Calculated properties

| Crystal | Symmetry | Functional | Remark | Heat of formation [eV/atom] | experimental value |
|---|---|---|---|---|---|
| Sr3ZnNb2O9 | P-3m1 | MACE-MPA-0+D3(BJ) (machine-learned potential) | - | -2.89 | - |
| chalcopyrite CdSnP2 | I-42d | r2SCAN meta-GGA | doubtful: it includes the strain energy of another functional's geometry | -0.17 | formation enthalpy = -89.8 kJ/mol, or -0.233 eV/atom |